When Al0.75Sc0.25N:Ca,Ti (8.33 and 8.33 cat%, respectively), layered hexagonal structure with the layers fixed flat (fully relaxed, single Al28Sc12Ti4Ca4N48 SQS) is calculated with r2SCAN+rVV10 (remark: not checked against measurements), the energy difference from the wurtzite phase, E − E_wurtzite is 81.9 meV per formula unit.